First-principles data

When the reaction MoCp(CO)2(NO)* → MoCp(CO)(NO)* + CO* on Mo(110) precovered with 1.7 (Cp) per nm² (simulation cell of 1.75 nm² in the surface plane) is calculated with harmonic transition-state theory on rev-vdW-DF2 (remark: this method missed its lab check on clean surfaces' barriers; may be too fast, as any rise to the separated fragments isn't counted), the log10 of the probability of reaction per impinging gas molecule at 300 °C, provided the layer does not block it is 0.0.